LuNi2Si2 [No. 139] by r²SCAN + SOC + Boltzmann transport (remark: the same calculation in r2SCAN missed its lab check) → electrical resistivity due to phonon scattering at 673 K, current along a 46.5 μΩ cm, electrical resistivity due to phonon scattering at 673 K, current along c 26.1 μΩ cm, ρ_ph,avg at 673 K (average over directions) 36.8 μΩ cm